First-principles data

| crystal | system | method | volume per cation site (at the transition state) [Å³] | c/a ratio (at the transition state) | calculated band gap (at the transition state) [eV] |
|---|---|---|---|---|---|
| wurtzite GaN with Sr on 25% of the cation sites and Zr on 25% of the cation sites | stress-free, one quasi-random Ga24Sr12Zr12N48 cell, lowest unconstrained path found for polarization reversal in 48 formula units | r2SCAN+rVV10 | 28.93 | 1.550 | 1.51 |